{"formula": "BiSbSeTe2", "case": "Zn substituting for Bi in a sheet, 1 in 4", "xc": "hybrid DFT (HSE06)", "remark": "doubtful", "E_vac − EF [eV]": 5.4}
{"formula": "ZrVS4", "case": "two-dimensional crystal", "xc": "r2SCAN+rVV10", "E_vac − EF [eV]": 6.2}
{"formula": "trigonal titanium monoaluminide (10-10)", "sg": "P-3m1, #164", "case": "5.1 Å film", "xc": "DFT (PBE)", "E_vac − EF [eV]": 4.2}
{"formula": "monoclinic TiSiGe (001)", "sg": "P2/c, #13", "case": "8.4 Å film", "xc": "DFT (PBEsol)", "E_vac − EF [eV]": 4.1}
{"formula": "manganese monoxide", "case": "thin film exposing the (001) face, about 11 Å thick", "xc": "DFT (PBEsol)", "remark": "not the ground state", "E_vac − EF [eV]": 3.1}
{"formula": "CaBAs", "sg": "C2/m", "case": "(010) surface, 7.1 Å film", "xc": "DFT (r2SCAN)", "E_vac − EF [eV]": 3.2}
{"formula": "orthorhombic ZrTa2C3 (010)", "sg": "Immm, #71", "case": "9.1 Å film", "xc": "DFT (PBE)", "E_vac − EF [eV]": 3.4}
{"formula": "orthorhombic W2Mo (010)", "sg": "Fmmm, #69", "case": "4.5 Å film", "xc": "DFT (PBE)", "E_vac − EF [eV]": 4.5}
{"formula": "orthorhombic PdNiGeSi (010)", "sg": "Pmn21, #31", "case": "11.5 Å film", "xc": "DFT (PBE)", "E_vac − EF [eV]": 4.7}
{"formula": "LaNiSi", "sg": "I41md", "case": "(110) surface, 4.4 Å film", "xc": "DFT (r2SCAN)", "E_vac − EF [eV]": 2.9}
{"formula": "HfZrTiN3", "sg": "Imm2", "case": "(010) surface, 8.9 Å film", "xc": "DFT (r2SCAN)", "E_vac − EF [eV]": 2.2}
{"formula": "orthorhombic iron diantimonide (010)", "sg": "Pnnm, #58", "case": "9.6 Å film", "xc": "DFT (PBE)", "remark": "doubtful", "E_vac − EF [eV]": 4.7}
{"formula": "hexagonal SrAgAs (11-20)", "sg": "P63/mmc, #194", "case": "6.7 Å film", "xc": "revPBE+D3(BJ)", "E_vac − EF [eV]": 3.9}
{"formula": "cerium monotelluride", "case": "thin film exposing the (001) face, about 12 Å thick", "xc": "DFT (PBEsol)", "E_vac − EF [eV]": 3.1}
{"formula": "tetragonal tungsten digermanide (100)", "sg": "I4/mmm, #139", "case": "5.0 Å film", "xc": "r2SCAN+rVV10", "E_vac − EF [eV]": 4.9}
{"formula": "ordered PtSe1.75Te0.25", "case": "Sb_Se (site 6 of 7) in a sheet, 7.14% Sb", "xc": "DFT (PBE)", "remark": "doubtful", "E_vac − EF [eV]": 5.2}
{"formula": "TaNbC2", "sg": "R-3m", "case": "(10-10) surface, 5.4 Å film", "xc": "DFT (r2SCAN)", "E_vac − EF [eV]": 4.1}
{"formula": "gallium bismide", "case": "thin film exposing the (110) face, about 9 Å thick, with P for the outermost Bi", "xc": "DFT (LDA)", "E_vac − EF [eV]": 5.0}
{"formula": "W2GeSi3", "sg": "Amm2", "case": "(010) surface, 9.1 Å film", "xc": "DFT (LDA)", "E_vac − EF [eV]": 4.5}
{"formula": "AgPd2AuSn2", "sg": "P-3m1", "case": "(10-10) surface, 4.0 Å film", "xc": "DFT (PBEsol)", "E_vac − EF [eV]": 4.4}
{"formula": "rhombohedral Ti3O2 (10-11)", "sg": "R-3c, #167", "case": "6.3 Å film", "xc": "DFT (r2SCAN)", "E_vac − EF [eV]": 2.9}
{"formula": "rocksalt scandium monoselenide (001)", "sg": "Fm-3m, #225", "case": "5.4 Å film", "xc": "DFT (PBE)", "E_vac − EF [eV]": 3.4}
{"formula": "orthorhombic CaBi2 (001)", "sg": "Cmcm, #63", "case": "11.3 Å film", "xc": "DFT (PBEsol)", "E_vac − EF [eV]": 3.8}
{"formula": "D023 zirconium trialuminide (100)", "case": "8.0 Å film", "xc": "DFT (r2SCAN)", "E_vac − EF [eV]": 4.3, "experimental value": "ZrAl3 (phase not stated): work function = 3.31 eV (1400 K, approximate)"}